First-principles data

* wurtzite aluminium nitride, nearest-neighbor $\mathrm{Mg_{Al}}$–$\mathrm{O_{N}}$ pair, charge +1, spin 1/2, about Cs symmetry, nucleus: N with 4 Al at 1.88 to 1.90 Å, 2.92 Å from the atom with the most spin: HSE06 principal component of A(¹⁴N) with the smallest absolute value -1.14 MHz, ¹⁴N principal hyperfine coupling constant (middle by magnitude) -1.17 MHz, largest-magnitude principal component of the nitrogen-14 hyperfine interaction 8.82 MHz, part of the ¹⁴N hyperfine constant a$_{iso}$ due to core-electron spin polarization -3.22 MHz
* wurtzite gallium mononitride (P6$_3$mc, no. 186), nearest-neighbor $\mathrm{Li_{Ga}}$–$\mathrm{Si_{Ga}}$ pair, charge +1, spin 1, about C1 symmetry, nucleus: N with 3 Ga at 1.94 to 1.95 Å and 1 Li at 2.31 Å, with the most spin, mean of 2 alike: HSE06 principal component of A(¹⁴N) with the smallest absolute value -4.25 MHz, ¹⁴N principal hyperfine coupling constant (middle by magnitude) -4.65 MHz, largest-magnitude principal component of the nitrogen-14 hyperfine interaction 48.5 MHz, part of the ¹⁴N hyperfine constant a$_{iso}$ due to core-electron spin polarization -18.0 MHz